According to DFT (LDA), Ni2B (space group I4/mcm) (pressurized to 8 GPa) has an electronic DOS in a window of about ±0.2 eV centered on the Fermi energy of 0.572 states/eV per atom.
At the MACE-MPA-0 (machine-learned potential) level, ZnRuAs (space group P4/nmm) shows a bulk modulus B_0 of 104 GPa.
At the OFR2 level, Cs2RuClBr5 (space group I4mm) shows a volume per atom of 31.8 Å3/atom.
According to PET-OMat-S (machine-learned potential), In2SbAs (space group P3m1) has a Tr(κ_L)/3 at 300 K of 8.185 W m⁻¹ K⁻¹, a lattice contribution to the thermal conductivity normal to the c axis at 300 K of 8.344 W m⁻¹ K⁻¹, a κ_L along the c axis at 300 K of 7.866 W m⁻¹ K⁻¹ and an isotropic average of the lattice thermal conductivity tensor at 300 K in the absence of isotopic disorder of 8.207 W m⁻¹ K⁻¹.
According to DFT (LDA), PbCd2SSe2 (space group P-3m1) (remark: doubtful: it includes the strain energy of another functional's geometry) has an enthalpy of formation of -0.49 eV per atom.
At the PET-OMAD-S+D3(BJ) (machine-learned potential) level, InGaZnO4 (space group R3m) ((10-10) in-plane biaxial strain of -1%) shows a strain energy per atom of 1.695 meV per atom and an average in-plane normal stress (+ tensile, − compressive) of -2.376 GPa.
At the LAK level, CsLiTeCl6 (space group P312) (remark: doubtful: it includes the strain energy of another functional's geometry) shows an enthalpy of formation of -1.44 eV per atom.
According to DFT-HSE06, ZnGa2Te4 (space group P-42m) has a volume per atom of 30.7 Å3/atom.